Simulation summary

Formula	Case	Method	Remark	d(S–H) [Å]	d(S–Sb) [Å]	d(H···A) of the H-bond accepted from O [Å]	z − z(top heavy atom of the adsorbate-free surface) [Å]
α-cristobalite SiO<sub>2</sub>(101) slab with single (Q3) silanols at a coverage of 4.9 nm⁻²	S atom (in ClHSSb; bonded to H and Sb; accepting an H bond from O) of the adsorbed product of the step O-SbCl2* + H2S → O-SbCl(SH)* + HCl (earlier: SbCl3 binds at O-H and loses Cl as HCl), at a coverage of 0.61/nm²	r2SCAN+rVV10	the product may have lower forms	1.35	2.43	2.31	2.2